Computed values

CdSe (space group P63mc) (wurtzite-type, sheared along [2-1-10] on (0001) with the remaining stresses relaxed to zero) was studied in r²SCAN, where its shear modulus G at small strain equals 12.9 GPa. Within r²SCAN, GeTe (space group R3m) (polar rhombohedral structure, shear along [-12-10] on (10-11), other stresses fully relaxed) is found to have a shear modulus G at small strain of 39 GPa. Within PBEsol, Co (space group Fm-3m) ((111)[1-10] shear loading, all other σij = 0) is found to have a shear modulus G at small strain of 91 GPa. Within r²SCAN, Ni2Al3 (space group P-3m1) (D5₁₃ lattice, sheared in [-12-10] on (10-11) with the cell free to relax all other stresses) (remark: the indices depend on the axes' setting, which may be turned 180° about c from the usual one) is found to have a shear modulus G at small strain of 96 GPa.